Computed values

With r2SCAN, we obtain for an O atom (bonded to 1 Ga and 3 Zn; 3.38 Å from the defect) at interstitial H (charge +1; as a hydroxyl; nearest metals Zn at 2.4 Å, In at 2.7 Å, In at 2.9 Å, Zn at 2.9 Å and In at 2.9 Å) in amorphous InGaZnO4 (remark: such values missed their lab check; a learned potential made the glass; includes a lasting rearrangement of the glass) a C_Q(¹⁷O) of 3.29 MHz and a quadrupole asymmetry parameter η of 0.76.